DFT results

Formula	System	Theory	Remark	Forward intrinsic coercive field (maximum-slope estimate from the switching path) [MV/cm]	Ec,int from the path's maximum slope, backward direction [MV/cm]
wurtzite GaN doped with 8.33% In on the cation sites	zero stress, single Ga44In4N48 SQS, homogeneous polarization switching via the nonpolar h-BN-like phase	LDA	the same calculation in r2SCAN+rVV10 missed its lab check; real films switch at far lower fields	39.9	39.9
Pca2₁ HfO2 with 6.25% Ta on cation sites and 3.12% N on anion sites	zero stress, single Hf30Ta2O62N2 SQS cell, homogeneous polarization switching with polar and spacer layers interchanged	LDA	the same calculation in r2SCAN+rVV10 missed its lab check; real films switch at far lower fields	18.8	18.9